DFT results

Formula, Space group, Case, Functional, Remark, Result
MgAlInTe4, Ama2, -, HSE06, -, hole effective mass (harmonic mean over directions) 0.426 m_e; mixing enthalpy with respect to Ama2 MgAl₂Te₄ and Ama2 MgIn₂Te₄ 6.126 meV atom⁻¹
Ca₄Bi₂O, I4/mmm, "neutral v_{Ca} center (14-fold site), calculated in a cell of 35 atoms", r2SCAN, doubtful: a label or description may not fit the structure that was computed, average outward breathing displacement of the defect's nearest neighbours 0.182 Å
ZrW₂MoN₂, P4mm, "B_{N} center (next to 1 Mo and 5 W), 25% B-doped", r2SCAN, -, lattice constant a 3.059 Å; lattice constant c 8.466 Å; average distance from the dopant site to its 6 nearest neighbors 2.136 Å; volume change per atom 2.340 %
LaTaO₄, I4₁/a, "(001) surface plane, 11.5 Å thin film", HSE06, -, E_vac − E_CBM 1.95 eV